Simulation summary

## TaIrRhNi in Pmmm
r2SCAN+rVV10 results
N(E) within ~0.2 eV of E<sub>F</sub>: 0.776 states/eV per atom
average Fermi velocity: 2.893 10⁵ m/s

## Mo3Cr in Immm, +1% biaxial strain in the (001) plane
rMS-RPBEl results
N(E) within ~0.2 eV of E<sub>F</sub>: 0.642 states/eV per atom
average Fermi velocity: 6.214 10⁵ m/s

## L10 VIr in P4/mmm
optB88-vdW results
N(E) within ~0.2 eV of E<sub>F</sub>: 1.141 states/eV per atom
average Fermi velocity: 4.371 10⁵ m/s

## VRh in #10, (001)-plane biaxial strain: +1%
HSE06 hybrid DFT results
N(E) within ~0.2 eV of E<sub>F</sub>: 0.446 states/eV per atom
E<sub>strain</sub>: 3.095 meV per atom
average in-plane stress (σ<sub>xx</sub> + σ<sub>yy</sub>)/2 (tensile > 0): 3.938 GPa

## C49 ZrSi<sub>2</sub>
DFT-LDA results
N(E) within ~0.2 eV of E<sub>F</sub>: 0.257 states/eV per atom

## Pd5GaSe in P4/mmm
DFT (PBEsol) results
N(E) within ~0.2 eV of E<sub>F</sub>: 0.528 states/eV per atom
G<sub>H</sub>: 47.45 GPa
VRH Young's modulus: 129.8 GPa
C<sub>11</sub>: 207.5 GPa
C<sub>12</sub>: 143.7 GPa
C<sub>13</sub>: 141.8 GPa

## Zr<sub>3</sub>IrCuNiAl<sub>3</sub> in #174
WC results
N(E) within ~0.2 eV of E<sub>F</sub>: 0.378 states/eV per atom

## Y2InC in R-3m
LAK results
N(E) within ~0.2 eV of E<sub>F</sub>: 0.517 states/eV per atom
average Fermi velocity: 3.403 10⁵ m/s

## Ti3HfC2N2 in Cmmm, on the lattice of Ti3NbC2N2
optB88-vdW results
N(E) within ~0.2 eV of E<sub>F</sub>: 0.320 states/eV per atom

## SrLa2InN in P4/mmm
BLYP results
N(E) within ~0.2 eV of E<sub>F</sub>: 0.607 states/eV per atom

## HfZn in #123, fixed TiZn cell
WC results
N(E) within ~0.2 eV of E<sub>F</sub>: 0.691 states/eV per atom
average Fermi velocity: 5.509 10⁵ m/s
free-carrier plasma energy averaged over all directions: 7.056 eV
bare in-plane plasma frequency ω<sub>p</sub>,ab: 7.819 eV
c-axis Drude plasma frequency: 5.207 eV
orientationally averaged ρλ figure of merit: 6.580 10⁻¹⁶ Ω m²

## GaAu<sub>2</sub>Sb in #166
DFT-LDA results
N(E) within ~0.2 eV of E<sub>F</sub>: 0.432 states/eV per atom
average Fermi velocity: 10.97 10⁵ m/s

## NbPt4 in I4/m
MS2 results
N(E) within ~0.2 eV of E<sub>F</sub>: 1.046 states/eV per atom

## IrRhCu<sub>2</sub> in #99
DFT-LDA results
N(E) within ~0.2 eV of E<sub>F</sub>: 0.834 states/eV per atom
average Fermi velocity: 3.187 10⁵ m/s

## Al<sub>3</sub>N<sub>2</sub>P in #119, fixed Ga<sub>3</sub>N<sub>2</sub>P cell
DFT (PBEsol) results
N(E) within ~0.2 eV of E<sub>F</sub>: 0.053 states/eV per atom

## Ti<sub>3</sub>Co<sub>2</sub>Cu in #123
r2SCAN+SOC results
N(E) within ~0.2 eV of E<sub>F</sub>: 0.652 states/eV per atom
largest atomic spin magnetic moment: 1.463 Bohr magnetons
magnitude of the largest atomic orbital magnetic moment: 0.043 Bohr magnetons